Bi₃Ta₁₂NbO₃₆ [P1]
functional: DFT (r2SCAN)
cell volume per atom: 12.8 Å3/atom

PbNb₂O₆ [C2/c]
functional: hybrid DFT (HSE06)
calculated E_g (direct): 4.00 eV

LaPtIn [P6̄2m]
functional: DFT (r2SCAN)
mass density: 10.34 g cm⁻³
energy relative to the most stable decomposition products: -61 meV per atom
energy of cohesion: 5.10 eV atom⁻¹
density of states at the Fermi energy: 0.79 per eV per atom

HfZr₃O₈(001) [I4̄2m]
functional: DFT (r2SCAN)
surface energy γ: 1.42 J m-2

Ca₂PdZn [P2₁/m]
functional: DFT (r2SCAN)
mass density: 4.21 g cm⁻³
energy relative to the most stable decomposition products: 0 meV per atom
energy of cohesion: 2.96 eV atom⁻¹
density of states at the Fermi energy: 0.57 per eV per atom

Hg4Se3S [P-4m2]
functional: r2SCAN+rVV10
cell volume per atom: 28.1 Å3/atom

KInTe2 [I4/mcm]
functional: G0W0 from r2SCAN (with r2SCAN's spin-orbit coupling added)
calculated direct bandgap E_g,dir (G0W0 with SOC): 2.40 eV
calculated energy of the minimum direct gap above E_g in G₀W₀ with SO coupling: 0.36 eV

BiInSe₃ [R3m]
functional: the RPA on parting layers (on PBEsol's orbitals, with rev-vdW-DF2's spacing and relaxation)
RPA interlayer binding energy: 19.2 meV/Å^2

perovskite ZnGeO₃ [Pnma], Fe_Ge defect
functional: r2SCAN, against HSE06's band edges
donor ionization energy: 2.30 eV
acceptor ionisation energy (E_A − E_V): 1.94 eV
min(E_T − E_V, E_C − E_T) for the deepest defect level: 1.94 eV

Sr₃Ag₂Sn₃(041) [Cmcm]
functional: r2SCAN+rVV10
surface energy γ: 0.79 J m-2

Nb3Pd [Pm-3n], (211) surface
functional: DFT (r2SCAN)
surface energy γ: 2.39 J m-2

Ti47ReIn16 [Cm]
functional: DFT (PBEsol)
cell volume per atom: 17.4 Å3/atom